First-principles data

According to r2SCAN meta-GGA, Rh₂BaAs₂ (space group C2/c) has a theoretical band gap of 0.0 eV.
At the r2SCAN meta-GGA level, Sr2PdAg3 (space group Pmm2) shows an imaginary part of the interband dielectric function at 3 eV of 6.4 and an imaginary part of the interband dielectric function at 5 eV of 2.8.
According to r2SCAN meta-GGA, BiFe₂Y₆ (space group Immm) has a formation energy of -0.2 eV/atom.
According to r2SCAN+rVV10, KPaBr5 (space group C2/c) has an electron DOS effective mass of 13 m₀, a conduction-band effective DOS at 300 K of 1.2e+21 cm⁻³, a gap to the next-higher conduction band in the same spin channel of 0.12 eV, an effective hole mass for density of states calculations of 27 m₀, a Nv at 300 K of 3.5e+21 cm⁻³ and an E(VB) − E(VB−1) in the spin channel of the valence-band maximum of 1.99 eV.
According to r2SCAN+rVV10, C11H10AuCl4N (space group P-1) has a formation energy of -0.2 eV/atom.
At the r2SCAN meta-GGA level, IrSb (space group P63/mmc) shows a compression modulus of 178 GPa.
According to r2SCAN meta-GGA, SnGaMn₄C₂ (space group P-6m2) has an electric field gradient Vzz at C of 0.46 ×10²¹ V/m² and a carbon electric field gradient (EFG) asymmetry parameter of 0.00.
At the r2SCAN+rVV10 level, PtCoSe₄ (space group C2/m) (remark: metallic, and in good metals electrons carry most of the heat) shows a Pugh's ratio B/G of 1.89, a longitudinal wave velocity of 3.69 km/s, a transverse sound velocity of 2.06 km/s, an average speed of sound of 2.29 km/s, a Debye temp. of 255 K and a glass limit of κ_lat of 0.61 W/(m·K).
At the r2SCAN+rVV10 level, C₁₂H₁₆N₂O₅ (space group P-1) shows an average Bader charge of C of 0.53 e, an average Bader charge of H of 0.17 e, an average Bader charge of O of -1.26 e and an average Bader charge of N of -1.37 e.
According to r2SCAN meta-GGA, alpha-copper(II) pyroarsenate has a Pugh's ratio B/G of 2.04, a longitudinal wave velocity of 5.22 km/s, a transverse sound velocity of 2.84 km/s, an average speed of sound of 3.17 km/s, a Debye temp. of 405 K and a glass limit of κ_lat of 1.1 W/(m·K).
According to HSE06 hybrid DFT, Y₂SiBr₂ (space group R-3m) has a theoretical minimum direct energy gap of 0.88 eV and a theoretical band gap in the presence of spin-orbit coupling of 0.39 eV.
According to r2SCAN meta-GGA, Rb2Mo3O9(SeO3) (space group P63) has a shear modulus of 19.3 GPa, a Young's modulus of 50.6 GPa, a Poisson's ratio of 0.31, a density of 4.35 g cm⁻³, a K of 36.8 GPa and a universal anisotropy index A^U of 3.0.